Computed values

Compound, Case, Theory, Remark, Result
interstitial C near the interface of SiO2 on the polar faces of 4H-SiC, "2.2 Å into the amorphous SiO2 from interface 2, the C face, (000-1), of 4H-SiC against SiO2, bonded to 2 O + 1 Si at charge +2, bonded to 1 O + 2 Si at charge -2", HSE06 hybrid DFT, one site in one model, "net spin magnetic moment in charge state +1 1 μ_B; minimum bond length at the C atom (C–O bond), charge state +1 1.164 angstrom; IAO charge of the C atom, charge state +1 -0.01 e; max. Hirshfeld spin per atom (O, q = +1) 0.37 μ_B"
O vacancy with 2 Al in place of Zr and Hf beside it near the interface of orthorhombic Hf0.5Zr0.5O2(100) on amorphous SiO2, located 0.7 Å inside the orthorhombic Hf0.5Zr0.5O2 layer from interface 1, HSE06 hybrid DFT, one site in one model, net spin magnetic moment in charge state 0 0.00 μ_B
Si dangling bond (backed by three Si) with N in place of the Si near the interface of nitrided SiO2 on Si(001), 1.4 Å on the silicon side of interface no. 1, HSE06 hybrid DFT, one site in one model, "net spin magnetic moment in charge state 0 0.00 μ_B; minimum bond length at the N atom (N–Si bond), charge state 0 1.829 angstrom; IAO charge of the N atom, charge state 0 -0.96 e"
V_Se point defect in a suspended 2H-MoSe2 monolayer, -, HSE06 hybrid DFT, "such sites, shapes and spins missed their lab check", net spin magnetic moment (q = +1) 1 μ_B; net spin magnetic moment (q = 0) 0.0 μ_B
an O vacancy with added 2 H near the interface of amorphous SiO2 on amorphous InGaZnO4 (model 2), 0.5 Å into the amorphous InGaZnO4 from interface 2, HSE06 hybrid DFT, one site in one model, net spin magnetic moment in charge state +2 0.00 μ_B
Ga substitutional at the W site of freestanding single-layer 2H-WS2, -, HSE06 hybrid DFT, "the spin is unsure; such sites, shapes and spins missed their lab check", net spin magnetic moment (q = +1) 2 μ_B; net spin magnetic moment (q = 0) 3 μ_B; net spin magnetic moment (q = -1) 2 μ_B
O vacancy with added F near the amorphous Al2O3/amorphous InGaZnO4 interface, at a depth of 0.4 Å in amorphous Al2O3 from interface 2, HSE06 hybrid DFT, one site in one model, "net spin magnetic moment in charge state +1 0.00 μ_B; minimum bond length at the F atom (F–Al bond), charge state +1 1.762 angstrom; IAO charge of the F atom, charge state +1 -0.49 e"
O vacancy with added S near the amorphous HfO2/amorphous InGaZn4O7 interface, at a depth of 0.6 Å in amorphous InGaZn4O7 from interface 1, HSE06 hybrid DFT, one site in one model, "net spin magnetic moment in charge state +3 1 μ_B; minimum bond length at the S atom (S–O bond), charge state +3 1.575 angstrom; IAO charge of the S atom, charge state +3 0.54 e; max. Hirshfeld spin per atom (S, q = +3) 0.63 μ_B"
freestanding 2H-phase MoS2 monolayer with one Mo atom replaced by Nb under 2% in-plane biaxial tension, -, HSE06 hybrid DFT, "such sites, shapes and spins missed their lab check", net spin magnetic moment (q = -1) 0.0 μ_B; d_min(Nb–S) in charge state -1 2.45 angstrom; QB(Nb) at q = -1 1.74 e
OH on S's site in free-standing monolayer 1T-PtS2, -, HSE06 hybrid DFT, "such sites, shapes and spins missed their lab check", net spin magnetic moment (q = +1) 0.0 μ_B; net spin magnetic moment (q = 0) 1 μ_B; net spin magnetic moment (q = -1) 0.0 μ_B
amorphous SiOₓ (x = 1.5) containing one interstitial Al atom, "charge: +1, configurational average over supercells", r2SCAN meta-GGA, the glass is a bond-switching model, N↑ − N↓ in the initial state of migration 0 μ_B; minimum Al–neighbour separation at the beginning of the migration path 1.69 angstrom; glass strain energy at the initial minimum of the migration path 8.62 eV
interstitial H atom in the vicinity of the a-Al2O3/a-InGa3Zn2O8 interface, "on the a-InGa3Zn2O8 side, 1.5 Å from interface 2, bonds: 1 O at charge +1, 1 Al and 1 Zn at charge -1", HSE06 hybrid DFT, one site in one model, "net spin magnetic moment in charge state -1 0.00 μ_B; minimum bond length at the H atom (H–Al bond), charge state -1 1.696 angstrom; IAO charge of the H atom, charge state -1 -0.40 e"